DFT results

- monoclinic Al7BN8 in Cm, #8, Zn-on-B substitution, an ordered alloy, with the pure elements as reservoirs: DFT-HSE06 (remark: not checked against measurements) formation energy with Fermi level in mid gap 0.08 eV, most stable charge with Fermi level in mid gap -1 e, formation energy with Fermi level at valence band top (charge 0) 2.05 eV, formation energy with Fermi level at valence band top (charge -1) 2.61 eV
- GaSb, F-on-Sb substitution, with the pure elements as reservoirs: DFT-HSE06 (remark: an unsure finite-size correction; not checked against measurements) formation energy with Fermi level in mid gap -0.80 eV, most stable charge with Fermi level in mid gap 0.00 e, formation energy with Fermi level at valence band top (charge +2) -0.93 eV, formation energy with Fermi level at valence band top (charge 0) -0.80 eV, formation energy with Fermi level at valence band top (charge -2) 0.10 eV
- ZrO2 in Pca21, Ta on Zr's site, with the pure elements as reservoirs: r2SCAN with HSE06 band edges (remark: not checked against measurements) formation energy with Fermi level in mid gap 1.41 eV, most stable charge with Fermi level in mid gap 1 e
- GaP, Cr interstitial, with the pure elements as reservoirs: DFT-HSE06 (remark: a lower state may be missing; a hybrid suits this metal reservoir poorly; not checked against measurements) formation energy with Fermi level in mid gap 1.78 eV, most stable charge with Fermi level in mid gap 1 e, formation energy with Fermi level at valence band top (charge +2) 0.64 eV, formation energy with Fermi level at valence band top (charge +1) 0.65 eV, formation energy with Fermi level at valence band top (charge 0) 2.85 eV
- InAl7N8 in Cm, Ca on In's site, an ordered alloy, with the pure elements as reservoirs: rev-vdW-DF2 with HSE06 band edges (remark: not checked against measurements) formation energy with Fermi level in mid gap -0.27 eV, most stable charge with Fermi level in mid gap -1 e
- GeSi3 in P-4m2, La on Ge's site, an ordered alloy, with the pure elements as reservoirs: rev-vdW-DF2 with HSE06 band edges (remark: not converged with the cell's size; not checked against measurements) formation energy with Fermi level in mid gap 2.23 eV, most stable charge with Fermi level in mid gap -1 e
- alpha-Al2O3, Cd-on-Al substitution, with the pure elements as reservoirs: DFT-HSE06 (remark: not checked against measurements) formation energy with Fermi level in mid gap 6.28 eV, most stable charge with Fermi level in mid gap -1 e, formation energy with Fermi level at valence band top (charge -1) 10.34 eV
- Y3Al5O12 garnet, Cu interstitial, with the pure elements as reservoirs: rev-vdW-DF2 with HSE06 band edges (remark: a lower state may be missing; not checked against measurements) formation energy with Fermi level in mid gap 3.91 eV, most stable charge with Fermi level in mid gap 1 e
- rhombohedral BaTiO3 in R3m, #160, H interstitial, with the pure elements as reservoirs: rev-vdW-DF2 with HSE06 band edges (remark: a lower state may be missing; not checked against measurements) formation energy with Fermi level in mid gap -0.12 eV, most stable charge with Fermi level in mid gap 1 e
- C in Fd-3m, interstitial Li, with the pure elements as reservoirs: r2SCAN with HSE06 band edges (remark: a lower state may be missing; not checked against measurements) formation energy with Fermi level in mid gap 6.50 eV, most stable charge with Fermi level in mid gap 1 e
- 4H-SiC in P6_3mc, #186, Ti-on-Si substitution, on the 2a site with 4 C neighbours at a mean 1.88 Å, with the pure elements as reservoirs: rev-vdW-DF2 with HSE06 band edges (remark: not checked against measurements) formation energy with Fermi level in mid gap 1.14 eV, most stable charge with Fermi level in mid gap 0.00 e
- ceria (CeO2) in Fm-3m, interstitial Al, with the pure elements as reservoirs: r2SCAN with HSE06 band edges (remark: a lower state may be missing; not checked against measurements) formation energy with Fermi level in mid gap -2.58 eV, most stable charge with Fermi level in mid gap 3 e
- monoclinic HfO2 in P21/c, vanadium (V, which isn't a vacancy) on Hf's site, with the pure elements as reservoirs: DFT-HSE06 (remark: a hybrid suits this metal reservoir poorly; not checked against measurements) formation energy with Fermi level in mid gap 3.57 eV, most stable charge with Fermi level in mid gap -1 e, formation energy with Fermi level at valence band top (charge +1) 2.37 eV, formation energy with Fermi level at valence band top (charge 0) 3.97 eV, formation energy with Fermi level at valence band top (charge -1) 6.41 eV, formation energy with Fermi level at valence band top (charge -2) 11.07 eV
- 2H-WS2 in P6_3/mmc, #194, P-on-W substitution, with the pure elements as reservoirs: rev-vdW-DF2 with HSE06 band edges (remark: not checked against measurements) formation energy with Fermi level in mid gap 4.60 eV, most stable charge with Fermi level in mid gap -1 e
- gamma-InSe in R3m, #160, N interstitial, with the pure elements as reservoirs: rev-vdW-DF2 with HSE06 band edges (remark: a lower state may be missing; not checked against measurements) formation energy with Fermi level in mid gap 2.28 eV, most stable charge with Fermi level in mid gap -1 e
- cubic Cu2O in Pn-3m, #224, Ba-on-Cu substitution, with the pure elements as reservoirs: rev-vdW-DF2 with HSE06 band edges (remark: not converged with the cell's size; not checked against measurements) formation energy with Fermi level in mid gap -2.43 eV, most stable charge with Fermi level in mid gap 1 e
- Si, substitutional In impurity, with the pure elements as reservoirs: r2SCAN with HSE06 band edges (remark: not checked against measurements) formation energy with Fermi level in mid gap 1.44 eV, most stable charge with Fermi level in mid gap -1 e
- B-Ta2O5 in C2/c, Sr on Ta's site, with the pure elements as reservoirs: DFT-HSE06 (remark: a hybrid suits this metal reservoir poorly; not checked against measurements) formation energy with Fermi level in mid gap 5.68 eV, most stable charge with Fermi level in mid gap -3 e, formation energy with Fermi level at valence band top (charge +3) 4.55 eV, formation energy with Fermi level at valence band top (charge +1) 6.12 eV, formation energy with Fermi level at valence band top (charge -1) 8.99 eV, formation energy with Fermi level at valence band top (charge -3) 12.82 eV
- C-type Y2O3, Ta interstitial, with the pure elements as reservoirs: r2SCAN with HSE06 band edges (remark: a lower state may be missing; an unsure finite-size correction; not checked against measurements) formation energy with Fermi level in mid gap 2.77 eV, most stable charge with Fermi level in mid gap 4 e
- monoclinic Ga2O3, Ar interstitial, with the pure elements as reservoirs: DFT-HSE06 (remark: a lower state may be missing; the guest may have taken a host atom's site; not checked against measurements) formation energy with Fermi level in mid gap 6.74 eV, most stable charge with Fermi level in mid gap 2 e, formation energy with Fermi level at valence band top (charge +2) 2.52 eV
- MgO in Fm-3m, Br on O's site, with the pure elements as reservoirs: r2SCAN with HSE06 band edges (remark: not converged with the cell's size; not checked against measurements) formation energy with Fermi level in mid gap 7.04 eV, most stable charge with Fermi level in mid gap 1 e
- Ge, C interstitial, with the pure elements as reservoirs: rev-vdW-DF2 with HSE06 band edges (remark: an unsure finite-size correction; a lower state may be missing; not checked against measurements) formation energy with Fermi level in mid gap 4.58 eV, most stable charge with Fermi level in mid gap 0.00 e
- InN, F-on-N substitution, with the pure elements as reservoirs: rev-vdW-DF2 with HSE06 band edges (remark: an unsure finite-size correction; not checked against measurements) formation energy with Fermi level in mid gap -4.45 eV, most stable charge with Fermi level in mid gap 2 e
- sinoite (Si2ON2), Rh-on-Si substitution, with the pure elements as reservoirs: r2SCAN with HSE06 band edges (remark: not converged with the cell's size; not checked against measurements) formation energy with Fermi level in mid gap 7.81 eV, most stable charge with Fermi level in mid gap -1 e